Computed values

crystal & system & theory & remark & theoretical bandgap [eV] \\
\hline
perovskite-structured KNbO3 & (001) film at +3% biaxial strain, space group Amm2 & HSE06 on r2SCAN+rVV10 geometries & not checked against measurements & 3.71 \\